Simulation summary

Task: estimate the DFT (LDA) result for In4AuSbAs4 (Imm2) (remark: doubtful: it includes the strain energy of another functional's geometry).
Answer: formation enthalpy -0.06 eV per atom

Task: estimate the DFT (LDA) result for Rb2NaInF6 (I4/m) (remark: doubtful: it includes the strain energy of another functional's geometry).
Answer: formation enthalpy -2.94 eV per atom

Task: estimate the DFT (r2SCAN) result for BiK2LiCl6 (R3).
Answer: formation enthalpy -1.80 eV per atom

Q: What does DFT (LDA) give for NaCs2AsBr2Cl4 (I4/mmm) (remark: doubtful: it includes the strain energy of another functional's geometry)?
A: The formation enthalpy is -1.60 eV per atom.